We ran r²SCAN on monoclinic Ca₂N₃Nb (0 0 1) (C2/c) (10.5 Å slab) and found that its ionization potential is 3.7 eV. When a neutral Y-on-Mn antisite in Y3Mn2Ge7 (P2/m) (24-atom cell) is calculated with GGA-PBEsol, the average outward breathing displacement of the defect's nearest neighbours is 0.246 Å and the maximum displacement of a host atom from its unrelaxed position is 2.024 Å.